Computed values

GaZn2PN4 (001) surface (No. 82), terminated by half a layer of N over ZnGa, from the bulk band edges / r²SCAN / ionization potential (IP) 5.60 eV
alpha-mercuric iodide (114) surface (No. 137), terminated by half a layer of I over half a layer of Hg, half a layer of I and I, from the bulk band edges / HSE06 / ionization potential (IP) 6.73 eV
Bi2GeTe4 (0001) surface (No. 166), terminated by Te over Bi, from the bulk band edges / r²SCAN+rVV10 / ionization potential (IP) 5.08 eV
ordered Ga0.5Al0.5F3 (11-20) surface (No. 148), terminated by half a layer of F over half a layer of F and F, from the bulk band edges / HSE06 / ionization potential (IP) 13.74 eV
magnesium iridium oxide Mg3IrO6 (No. 148), (11-20) face, terminated by half a layer of Mg over O, from the bulk band edges / HSE06 / ionization potential (IP) 6.90 eV
strontium cadmium antimonide SrCd2Sb2 (No. 164), (10-12) face, terminated by half a layer of Sr over Cd, from the bulk band edges / r²SCAN+rVV10 / ionization potential (IP) 3.43 eV
nickel gold fluoride NiAu2F8 (No. 14), (011) face, terminated by F over F, Au, F and F, from the bulk band edges / r²SCAN+U / ionization potential (IP) 9.48 eV
InMg2PN4 (110) surface (No. 31), terminated by In over N, from the bulk band edges / HSE06 / ionization potential (IP) 4.90 eV
InGeS3 (C2/m), (100) surface, ending in S over S and InGe, from the bulk band edges / r²SCAN+rVV10 / ionization potential (IP) 5.82 eV
calcium zinc nitride CaZn2N2 (No. 164), (0001) face, terminated by Zn over N, from the bulk band edges / HSE06 / ionization potential (IP) 4.19 eV
MnBaAsF (100) surface (No. 129), terminated by MnBaAsF over MnBaAsF, from the bulk band edges / HSE06 / ionization potential (IP) 3.84 eV
strontium indium tantalum oxide Sr2InTaO6 (No. 14), (010) face, terminated by O over O and SrO, from the bulk band edges / r²SCAN / ionization potential (IP) 6.87 eV
MgBa2TeO6 (100) surface (No. 225), terminated by MgTeO4 over O, from the bulk band edges / r²SCAN / ionization potential (IP) 6.40 eV
C8H7NdO9 (011) surface (No. 2), terminated by H over half a layer of H and O, from the bulk band edges / HSE06 (remark: 4f levels left out) / ionization potential (IP) 7.42 eV
AlCuTeSe (11-1) surface (No. 9), terminated by Te over Al, Te and Al, from the bulk band edges / HSE06 / ionization potential (IP) 5.67 eV
barium bismuth oxide Ba4Bi2O (No. 107), (103) face, terminated by Ba over O, from the bulk band edges / HSE06 / ionization potential (IP) 2.95 eV